Calculated properties

Formula, Space group, Method, Remark, Result
tetragonal Ba2CuUO6, I4/m, r2SCAN+U, -, shortest Cu–O distance 1.99 angstrom; shortest U–O distance 2.03 angstrom; shortest Ba–O distance 2.89 angstrom
tetragonal Ag6TaNbTe8, P-4m2, r2SCAN+rVV10, -, electron effective mass m* 1.20 m₀
orthorhombic Cs2MnSe3, Cmcm, r2SCAN+rVV10, -, site-resolved magnetic moment (Mn) 3.21 μ_B
orthorhombic AgBiNpS4, Imma, r2SCAN+rVV10, -, EFG tensor eigenvalue Vzz for Ag -0.39 ×10²¹ V/m²; EFG asymmetry parameter η at the Ag site 0.60; EFG tensor eigenvalue Vzz for Bi -7.18 ×10²¹ V/m²; EFG asymmetry parameter η at the Bi site 0.86; Bi quadrupolar coupling constant CQ (absolute value) 73.2 MHz; position of the highest-frequency peak in the bismuth NQR spectrum 11.4 MHz
tetragonal Sr2NiAl4Ge2, I4/mmm, r2SCAN meta-GGA, -, "Drude plasma energy ħΩ_p 1.75 eV; rms electron group velocity at EF 3.66 ×10⁵ m/s; bulk resistivity × electron mean free path 66.7 ×10⁻¹⁶ Ω m²; minimum plasma energy ħω_p 1.04 eV; ωp,max 2.02 eV; product of bulk resistivity and mean free path (ρ0λ) along the optimal axis 52.7 ×10⁻¹⁶ Ω m²"
tetragonal Mg4PtAg3, P4/mmm, r2SCAN meta-GGA, -, ρλ product along the least favorable axis 10.7 ×10⁻¹⁶ Ω m²
monoclinic Cu2HgSiTe2Se2, C2, r2SCAN+rVV10, -, mean Bader effective charge QB of Cu 0.32 e; mean Bader effective charge QB of Hg 0.28 e; mean Bader effective charge QB of Si 1.42 e; mean Bader effective charge QB of Te -0.34 e; mean Bader effective charge QB of Se -0.84 e
rhombohedral YPd4Ga2Al, R-3m, r2SCAN meta-GGA, "metallic, and in good metals electrons carry most of the heat", B/G 2.66; longitudinal sound velocity 4.63 km s⁻¹; vt 2.32 km s⁻¹; Debye sound velocity vD 2.60 km s⁻¹; Debye temp. 303 K; minimum lattice thermal conductivity 0.79 W/m·K
trigonal AgNiFeF6, P-31c, HSE06 hybrid DFT, -, largest magnitude of the magnetisation integrated over one Fe-centred atomic sphere 4.12 μ_B; largest magnitude of the magnetisation integrated over one Ni-centred atomic sphere 1.76 μ_B
Mg6Rh5In, Immm, r2SCAN meta-GGA, -, Rh 4d PDOS at EF (states/eV/Rh atom) 0.28; In 5s PDOS at EF (states/eV/In atom) 0.065; In 5p PDOS at EF (states/eV/In atom) 0.34
orthorhombic Cu2NiO3, Pmmn, r2SCAN+U, -, B/G 2.08; longitudinal sound velocity 5.62 km s⁻¹; vt 3.04 km s⁻¹; Debye sound velocity vD 3.40 km s⁻¹; Debye temp. 472 K; minimum lattice thermal conductivity 1.4 W/m·K
orthorhombic CsPbBr3, Pnma, r2SCAN+rVV10, -, occupied Br 4p band center relative to the valence band maximum -1.48 eV